First-principles data

At the DFT (r2SCAN) level, an In atom (neighbours O at 2.05, 2.11 and 2.18 Å; nearest metal Zn at 3.30 Å; 2.51 Å from the defect) with the most spin in its sphere at an O vacancy holding one H (charge 0; as H on metal; the missing O was bonded to 3 In and 1 Ga; nearest metals Ga at 1.9 Å, In at 2.3 Å, In at 2.5 Å, In at 2.8 Å and In at 2.9 Å) in amorphous InGaZnO4 of low density (5.53 g/cm³) (remark: a learned potential made the glass; this form is never the stable one in HSE06) shows a net s spin on the atom (in its PAW sphere) of 0.175 electrons, a net p spin on the atom (in its PAW sphere) of 0.112 electrons and a net d spin on the atom (in its PAW sphere) of -0.006 electrons.